Computed values

Task: estimate the optB88-vdW//rev-vdW-DF2 result for the reaction MoO2(acac)2(g) + Zn(C2H5)2(g) → Mo(s) + Zn(g) + CHCCCH(g) + 2 C2H4(g) + 6 CO(g) + 7 H2(g) (acac: acetylacetonate) (remark: this method missed its lab check, putting depositions too far uphill).
Answer: electronic reaction energy 16.85 eV, reaction free energy with each gas at 1 bar (200 °C) 4.78 eV, reaction free energy with each gas at 1 bar (300 °C) 2.69 eV and reaction free energy with each gas at 1 bar (400 °C) 0.59 eV

Task: estimate the rev-vdW-DF2 with spin-orbit coupling result for a 3-layer stack of BN in Ab Ca Ac stacking (site letters run upward through the stack, cations lowercase and anions uppercase) (remark: not checked against measurements).
Answer: valence band maximum relative to the vacuum above (at 0.95 of the way from Γ to K) -6.038 eV, share of the valence band maximum on layer 1 from the bottom 1 %, share of the valence band maximum on layer 2 from the bottom 38 %, share of the valence band maximum on layer 3 from the bottom 61 %, conduction band minimum relative to the vacuum above (at M) -1.701 eV and share of the conduction band minimum on layer 1 from the bottom 30 %

Q: What does LAK on r²SCAN geometries give for the O atom (of those within 4 Å) whose 1s level changes most at an O vacancy (charge 0) in a-GaZnO (Ga:Zn = 2:1) (remark: such values missed their lab check; a learned potential made the glass; some sites include a lasting rearrangement of the glass)?
A: The size of the quadrupole coupling C_Q of ¹⁷O (mean over 6 sites) is 4.62 MHz, the size of the quadrupole coupling C_Q of ¹⁷O (lowest of 6 sites) is 3.54 MHz, the size of the quadrupole coupling C_Q of ¹⁷O (highest of 6 sites) is 5.65 MHz and the scatter (1σ) of the size of the quadrupole coupling C_Q of ¹⁷O (over 6 sites) is 0.68 MHz.

Q: What does ωB97M-V//ωB97X-D3(BJ) give for the gas-phase dissociation BCl(NEtMe)⁻ → BCl⁻ + NEtMe (remark: not checked against measurements)?
A: The dissociation energy at 0 K is 4.31 eV.

Task: estimate the RPBE//rev-vdW-DF2 result for the reaction MoO* → Mo* + O* on Mo/Si-terminated tetragonal MoSi2(110) (remark: only an estimate, as no saddle converged).
Answer: activation barrier from the adsorbed reactant 0.81 eV

Q: What does GGA-PBEsol give for TiO2 (anatase, 8 f.u.) with In on 1 of the Ti sites and F on 1 of the O sites (lowest arrangement found, stress-free, space group Cmm2) (remark: not checked against measurements)?
A: The lowest zone-center optical phonon (24-atom cell, no LO-TO splitting) is 58 cm-1 and the highest zone-center optical phonon (24-atom cell, no LO-TO splitting) is 819 cm-1.

Task: estimate the transition-state theory on r²SCAN+rVV10 (no better than guessing on published processes) result for the initial uptake of tetrakis(tert-butoxo)hafnium after the inhibitor 3-hexyne (100 Pa; a layer with a one-molecule gap in each cell wherever it stays) on bare W(110) versus amorphous Si3N4 with 4.3 NH2 and 4.3 NH per nm² (precursor at 10 Pa) (remark: this method missed its lab check on sticking probabilities; first steps on ideal surfaces, not a film's selectivity; one patch of a glass that a learned potential made; the slab has a lower form; this approach missed its lab check on selectivity; uptake on W(110) is rough).
Answer: log10 of the uptake rate on W(110) over that on Si3N4 (150 °C) -9.0, log10 of the uptake rate on W(110) over that on Si3N4 (250 °C) -8.1 and log10 of the uptake rate on W(110) over that on Si3N4 (350 °C) -6.8

Task: estimate the rev-vdW-DF2//r²SCAN+rVV10 result for acetic acid adsorbed on Pt (111), bare (simulation cell cross-section 1.07 nm²) (remark: this method missed its lab check on desorption; its electronic state is in doubt).
Answer: molecular adsorption energy (negative if bound) -0.65 eV

Task: estimate the r²SCAN + one-dimensional multiphonon theory with HSE06 coupling result for a manganese-on-hafnium substitution (Mn_{Hf}) in baddeleyite-type HfO2 (net spin moment: 3 μB for charge 0, 4 μB for charge -1) (remark: from an extrapolated curve; such values missed their lab check badly, and real capture can be far faster).
Answer: direct multiphonon capture cross-section at 300 K (electron capture at charge 0) 1.2e-20 cm²

Q: What does GGA-PBEsol give for Cl substituting for W at the coincidence interface of tetragonal WSi2(110) with Si-terminated 3C-SiC(111) (A = 0.71 nm² per solute, coincidence lattice of 4:9 surface meshes, azimuthal rotation 0.2°, SiC strained by -1.7% and -2.5%) (remark: not checked against measurements; an idealized interface, with no sites tried inside the SiC; the solute relaxes over 1 Å off that site)?
A: The segregation energy from a substitutional site in bulk WSi2 (negative if bound) (most stable site) is -3.37 eV.

Task: estimate the r²SCAN result for As on N's site next to F on N's site in wurtzite GaN (space group P63mc) (charge 0).
Answer: Bader charge of Ga (one atom 1.8 Å from the defect's centre) 0.87 e, Bader charge of Ga (mean over 2 atoms 2.5 Å from the defect's centre) 1.67 e, Bader charge of N (one atom 2.6 Å from the defect's centre) -1.60 e, Bader charge of Ga (mean over 2 atoms 2.7 Å from the defect's centre) 1.41 e, Bader charge of N (mean over 2 atoms 3.2 Å from the defect's centre) -1.61 e and Bader charge of N (one atom 3.3 Å from the defect's centre) -1.60 e

Task: estimate the GGA-PBEsol result for the band of the symmetric N-H stretch of NH2 bonded to Si (2 modes per cell) at the reacting site after the step N-H* + Hf(NMe2)4 → N-Hf(NMe2)3* + HNMe2 on (0001)-oriented β-Si3N4 with 6.0 NH2 and 6.0 NH surface species per nm² (supercell cross-section 1.5 nm²) (remark: not checked against measurements; the product may have lower forms; rough, from few k-points).
Answer: infrared intensity (per cell, summed over both in-plane directions) 210 km/mol

Task: estimate the LAK on r²SCAN geometries result for an In atom (bonded to 6 O; 2.92 Å from the defect) at interstitial H (charge +1; as a hydroxyl; nearest metals Zn at 2.6 Å, Zn at 2.6 Å, Zn at 2.7 Å, In at 2.9 Å and Ga at 3.1 Å) in amorphous InGaZnO4 (cooled at 270 K/ps) (remark: such values missed their lab check, which had only other elements; a learned potential made the glass).
Answer: quadrupole coupling C_Q of ¹¹⁵In 308 MHz

Q: What does RPBE//r²SCAN+rVV10 give for the reaction SnH4(g) → SnH3* + H* (dissociative adsorption) at neighbouring atoms of two dimers in one row (bare Ge and bare Ge) on clean Ge(001)-2×1 (2.56 nm² cell) (remark: not checked against measurements)?
A: The adsorption energy before reaction (negative if bound) is -0.03 eV and the reaction energy (from the separated reactants to the product) is -0.97 eV.

Task: estimate the B3LYP-D4/C-PCM result for aqueous-phase H2O2 oxidation of the Si-H bond in SiH2F-H (1 M etchant, +3 explicit H2O, multi-step oxidation) (remark: this method missed its lab check).
Answer: Gibbs energy rise at 25 °C (between the two points that set ωB97M-V's barrier) 88.7 kJ/mol

Q: What does HSE06-D3(BJ)//r²SCAN+rVV10 give for the reaction Si (adatom) + Sb (top layer) → Si (top layer) + Sb (adatom) (an adatom's exchange into the top layer) on adsorbate-free Sb-terminated Si(001) surface with 2×1 periodicity (periodic surface cell, 2.36 nm²) (remark: not checked against measurements)?
A: The activation barrier is 0.91 eV and the reverse barrier is 1.10 eV.